Calculations on the ligand-exchange equilibrium [Sb(OH)4]⁻ + H4SiO4 ⇌ [Sb(H2SiO4)(OH)2(H2O)]⁻ + H2O in water (ligand, in any protonation state: silicate) with r²SCAN-D4/SMD//B3LYP-D4 with 12 explicit outer waters (remark: not checked against measurements, and ωB97M-V/SMD's mean absolute error on binding constants is 1.8 log units) yield a logarithm of the equilibrium constant (log_10 K) at 25 °C of 3.0.